DFT results

| compound | case | functional | result |
|---|---|---|---|
| TS1 of the acid hydrolysis, with H3O⁺ in aqueous solution, of the Si-N bond linking Si(OH)3 and N(CH3)SiH3 in a SiCN cluster model | 3 further explicit waters, etchant at 1 mol/L, associative path; at this point: Si-O forms | B3LYP-D4/C-PCM | Si–N distance to the leaving group 1.885 Å; unsigned wavenumber of the imaginary mode 126 cm⁻¹; bond-forming Si–O distance 2.330 Å; ∠(forming bond, bond to LG) 176 degrees |
| the reactant complex of the gas-phase reaction Mo(N(CH3)2)4 + cyclo[OSiH2OSiH2] → Mo(OSiH2OSiH2N(CH3)2)(N(CH3)2)3 | singlet; second reactant: a molecular model of a siloxane ring of two Si; surface modeled: silica | ωB97X-V | Si–N separation for the bond created by the reaction 1.92 Å; Si-N MBO (bond formed on reaction) 0.62 |
| the intermediate in the aqueous cleavage of the Si-N bond of Si(NHSiH3)(OH)2-NHSiH3 (a cluster model of silicon nitride) by HF with HCl | 3 further explicit waters, etchant at 1 mol/L, its parts already together, associative path; at this point: adduct | B3LYP-D4/C-PCM | Si–N distance to the leaving group 2.020 Å; new-bond length d(Si–F) 1.705 Å; angle θ between the newly formed bond and the bond to the leaving group (LG) 177 degrees |
| the fourth intermediate in the aqueous cleavage of the Si-N bond of Si(SiH3)2(NH2)-NHSiH3 (a cluster model of silicon-rich nitride) by OH⁻ | 3 further explicit waters, etchant at 1 mol/L, associative path; at this point: adduct | B3LYP-D4/C-PCM | Si–N distance to the leaving group 2.008 Å |